First-principles data

Compound & Space group & Case & Theory & Remark & Result \\
\hline
hydroxylated m-HfO2(-111) with 2.3 terminal and 2.3 bridging OH groups per nm² & - & band of the antisymmetric C-H stretch of CH3 bonded to N (the lower in wavenumber of 2 such; one mode per cell) at the reacting site after the step O-H* + SiMe2(NMe2)2 → O-SiMe2(NMe2)* + HNMe2, slab model with a cell area of 1.3 nm² & r²SCAN+rVV10 & the product may have lower forms & mean length of the stretching bonds 1.096 Å; Cartesian force constant between the bond's two atoms (along the bond) 29.0 eV/Å² \\
Ca-Si co-doped wurtzite AlN with 8.33% Ca and 8.33% Si on the cation sites & - & unstressed, disorder represented by a single Al40Ca4Si4N48 quasirandom cell & PBEsol & the same calculation in HSE06 missed its lab check & computed band gap (counting any defect levels) 3.0 eV \\
Cu + Bi system (two neutral atoms in free space) & - & lowest state found, head-on (180° c.m. scattering), c.m. energies & scalar-relativistic LDA & not checked against measurements; lacks spin-orbit coupling, which matters here & distance of closest approach (at 1 eV) 1.842 Å; distance of closest approach (at 3 eV) 1.761 Å; distance of closest approach (at 10 eV) 1.601 Å; distance of closest approach (at 30 eV) 1.397 Å; distance of closest approach (at 100 eV) 1.144 Å \\
monoclinic ZrO2 & - & substitutional Re impurity at the Zr site (ReZr), M_tot = 3 μ_B at q = 0, M_tot = 2 μ_B at q = -1 & DD-r²SCAN & - & transition level above valence band (0/-1) 5.08 eV; transition level below conduction band (0/-1) 0.93 eV \\
otherwise hydrogen-covered silicon (001)-(2×1) surface & - & reaction Ge2H6(g) → GeH3* + GeH3* (dissociative adsorption; GeH3 goes to the Si atom and GeH3 to the Ge atom) at the two atoms of one dimer (bare Si and bare Ge), 2.36 nm² simulation cell & rev-vdW-DF2//r²SCAN+rVV10 & r2SCAN+rVV10 missed its lab check on barriers; a lower path may exist; other bonds change too; the product isn't quite the equation's & reverse barrier 1.20 eV \\
bixbyite In2O3 & Ia-3 & La on In's site, C2-symmetric In site, neutral, 1e20 defects/cm³ & PBEsol (partly with r²SCAN force constants) + T-matrix and Boltzmann transport & the same calculation in r2SCAN missed its lab check & reduction of the lattice thermal conductivity at 300 K 11 %; added thermal resistivity at 300 K 9.9 m K/kW \\
periodic (100) heterostructure of rutile-structured TiO2 and GeO2 & - & alternating 5 and 1 cation planes, zero stress, space group P2/m, ideal rutile axes & LDA & the same calculation in r2SCAN+rVV10 missed its lab check; undoped rutile TiO2 comes out much too soft & soft-mode frequency along a 210 cm-1; soft-mode frequency along b 171 cm-1; soft-mode frequency along c 86 cm-1; soft-mode share of the ionic permittivity along a 0.75; soft-mode share of the ionic permittivity along b 0.30; soft-mode share of the ionic permittivity along c 0.14 \\
InGaZnO4 & P2/m & Al on Ga's site next to a vacancy of O, Ga and Zn ordered in rows, charge +2, C1 symmetry & HSE06 at r²SCAN's lattice & the structure may be metastable in r2SCAN & mean distance from Al to 3 O neighbours (for the defect's Al) 1.756 Å \\
Cl at the Σ3 (110) twist grain boundary in bcc Mo & - & substituting for Mo, 1.19 solute atoms per nm² & r2SCAN & - & shortest Cl-Mo distance 2.43 Å; Bader charge of the Cl solute -0.81 e; expansion normal to the boundary, relative to the clean one 0.00 Å \\
amorphous Si3N4 with 4.3 F and 4.3 NH per nm² & - & etch step (*N)2SiF2 + HF(g) + NH3(g) → (*N)SiF3 + *NH + NH3(g) (HF breaking the Si-N back bond, with NH3 as the proton's relay; once the site has reacted with 1 HF), at the Si that starts bonded to F at 1.58, F at 1.58, N at 1.72 and N at 1.74 Å, whose 1.72 Å bond breaks, 1.16 nm² cell & HSE06-D3(BJ)//r²SCAN+rVV10 & not checked against measurements; its edge-sharing tetrahedra may be unusually reactive; one patch of a glass that a learned potential made; one site of one small amorphous model; the surface is metastable, as it has a lower form & reaction energy (from the separated reactants to the separated products) -0.93 eV; reaction energy (from the separated reactants to the adsorbed products, before desorption) -1.35 eV \\
free-standing (100) slab of polar orthorhombic (Pca21) Hf0.5Zr0.5O2 with 6 cation layers & - & polarization along the c axis, alternating Hf/Zr layers, coverage of 1 HCl per 26 Å² on each surface & r²SCAN on r²SCAN+rVV10 geometries & not checked against measurements & surface energy (mean of both faces, relative to the crystal and free HCl at 0 K) 0.7 J/m²; energy relative to the bulk monoclinic (P21/c) phase and free HCl at 0 K 227.4 meV per cation; energy of the crystal that it was cut from relative to the bulk monoclinic (P21/c) phase 54.6 meV per cation; energy change from the bare film (per HCl taken up, negative if favorable) -1.513 eV \\
Ca,Nb-codoped polar orthorhombic Hf0.5Zr0.5O2 (Pca2₁) with 6.25% Ca and 12.5% Nb on the cation sites & - & unstressed, disorder represented by a single Hf13Zr13Nb4Ca2O64 quasirandom cell & HSE06 & not checked against measurements & computed band gap (counting any defect levels) 4.6 eV \\
Ag(111) with 3.5 Cl per nm² on its terrace & - & etch step *AgCl + *Cl → AgCl2(g) (the Ag is an adatom, and takes Cl from the terrace), 1.15 nm² cell & rev-vdW-DF2//r²SCAN+rVV10 & not checked against measurements & activation barrier 0.02 eV \\
low-density amorphous SiO2 & - & one Ne atom, transition state with closest guest–host pair Ne···O at 2.95 Å, in one cell's bottleneck centred 2.93 Å from the nearest atom of the glass without the guest & r²SCAN+rVV10 & the glass is a bond-switching model; a lower path may be missing; the top is approximate, as no saddle converged & Bader charge of Ne -0.01 e; largest displacement of an atom of the glass 0.01 Å; strain energy of the glass 0.00 eV \\
Cu & #225 & C interstitial defect (C_i), most favorable site, C 6-fold coordinated to Cu, μ_C referenced to CH4 consumed and H2 formed & RPBE on rescaled r²SCAN geometries & the same calculation in r2SCAN missed its lab check on heats of solution & solution energy (without zero-point energy) 3.99 eV; solution energy (with zero-point energy from r2SCAN) 3.45 eV \\
gas-phase ion-pair formation e⁻ + C3H8 → iPr⁺ + H⁻ + e⁻ & - & parent molecule: propane & r²SCAN-D4//ωB97X-D3(BJ) & not checked against measurements & thermochemical threshold energy at 0 K 10.63 eV \\